When SrCoGe (#129) is calculated with r2SCAN+rVV10, the density is 5.06 g/cm³, the energy relative to the most stable decomposition products is 136 meV/atom, the crystal binding energy relative to isolated atoms is 4.02 eV per atom and the DOS at E_F is 0.55 per eV per atom.
When tantalum carbosulfide (#160) is calculated with GGA-PBE, the density is 7.93 g/cm³, the energy relative to the most stable decomposition products is 257 meV/atom, the crystal binding energy relative to isolated atoms is 6.74 eV per atom and the DOS at E_F is 0.47 per eV per atom.
When Tl5Cu9Te10 (#82) is calculated with r²SCAN, the density is 7.74 g/cm³, the energy relative to the most stable decomposition products is 14 meV/atom, the crystal binding energy relative to isolated atoms is 3.02 eV per atom and the DOS at E_F is 0.37 per eV per atom.
In experiments on WTe2 (Pmn21), the density is 9.43 g/cm³. When 2H-tungsten ditelluride is calculated with r2SCAN+rVV10, the density is 9.46 g/cm³, the energy relative to the most stable decomposition products is 31 meV/atom and the crystal binding energy relative to isolated atoms is 4.55 eV per atom.